{"formula": "a-InGaZnO4 (low density, 5.24 g/cc)", "case": "Ga atom (bonded to 5 O at 1.84 to 2.33 Å), quenched sample no. 7, free of defects", "xc": "r2SCAN with semicore states", "remark": "such values missed their lab check; a learned potential made the glass", "quadrupole coupling C_Q of ⁷¹Ga [MHz]": 20.1}